Computed values

| crystal | symmetry | system | functional | remark | E_vac − E_CBM [eV] | measured |
|---|---|---|---|---|---|---|
| BiSb₃Te₃Se₃ | - | atomically thin sheet | r2SCAN meta-GGA | - | 4.7 | - |
| aluminum nitride AlN | - | (101̄0) face, 5.4 Å thin film | r2SCAN meta-GGA | - | 2.8 | AlN (wurtzite, P63mc): electron affinity 1.9 eV (298 K) |
| TiSSe | - | atomically thin sheet | GGA-PBE | - | 5.8 | - |
| (100)-oriented ordered Ga₀.₈Al₀.₂N surface | I4̄, tetragonal | 10.6 Å thin film | HSE06@PBE | - | 5.7 | - |
| ordered InSe₀.₅S₀.₅ | C2/m, monoclinic | atomically thin sheet, 2-layer slab | PBE0@PBE | - | 3.4 | - |
| tantalum oxide Ta₂O₅ | Pmmn, orthorhombic | (010) face, 19.7 Å thin film | GGA-PBE | - | 4.5 | Ta2O5 (phase not stated): electron affinity 3.3 eV |
| MgSiN2 | R-3m | (11-20) surface, 8.5 Å film | r2SCAN+rVV10 | - | 2.0 | - |
| (101̄0)-oriented hexagonal CdS surface | - | 14.3 Å thin film | HSE06 hybrid DFT | - | 4.1 | CdS (P63mc): electron affinity 4.5 eV (approximate value) |
| (100)-oriented GaAl₂N₂As surface | P2₁, monoclinic | 5.2 Å thin film | GGA-PBE | - | 4.1 | - |
| 2H-WSSe | P63mc | sheet, 2 layers | vdW-DF-cx | doubtful | 3.5 | - |
| indium iodide InI | Cmcm, orthorhombic | atomically thin sheet, 3-layer slab | DFT-LDA | - | 3.5 | - |
| (001)-oriented PbGeO₃ surface | C2/m, monoclinic | 13.4 Å thin film | DFT-LDA | - | 4.5 | - |
| indium gallium aluminum phosphide InGa₂AlP₄ | Cm, monoclinic | (010) face, 3.9 Å thin film | HSE06@PBE | - | 3.5 | - |
| stishovite (SiO2) | P42/mnm | (101) surface, 4.5 Å film | GGA-PBEsol | - | 2.3 | SiO2 (amorphous): electron affinity 0.9 eV (300 K, approximate) |
| SnGeS4 | P2/m | sheet, 1 layer | DFT-LDA | - | 5.6 | - |
| lithium silver chloride LiAgCl₂ | R3m, rhombohedral | (112̄0) face, 8.0 Å thin film | GGA-PBEsol | - | 3.8 | - |
| hafnium tin oxide HfSnO₄ | Cmmm, orthorhombic | (010) face, 6.9 Å thin film | GGA-PBE | - | 4.9 | - |
| (101̄0)-oriented wurtzite GaSb surface | P6₃mc, hexagonal | 3.7 Å thin film | PBE+D3(BJ) | - | 3.7 | GaSb (zinc blende, F-43m): electron affinity 4.06 eV |
| SiC | P6̄m2, hexagonal | atomically thin sheet, 1 ML | DFT-LDA | - | 2.7 | SiC (6H, P63mc): electron affinity 3.3 eV |
| (110)-oriented zinc-blende GaBi surface | F4̄3m, cubic | 9.0 Å thin film | r2SCAN+rVV10 | - | 4.0 | - |
| (112̄0)-oriented ordered PbS₀.₅Se₀.₅ surface | P3m1, trigonal | 6.3 Å thin film | TPSS | - | 4.0 | - |
| (010)-oriented ordered Sn₀.₅Ge₀.₅N surface | Ima2, orthorhombic | 7.8 Å thin film | GGA-PBE | - | 3.5 | - |
| (001)-oriented CaSeO₄ surface | I4₁/a, tetragonal | 8.7 Å thin film | GGA-PBEsol | - | 4.0 | - |
| PbGeS₃ | - | neutral Pb vacancy defect in a sheet, cell size N_atoms = 20 | revPBE+D3(BJ) | doubtful | 5.3 | - |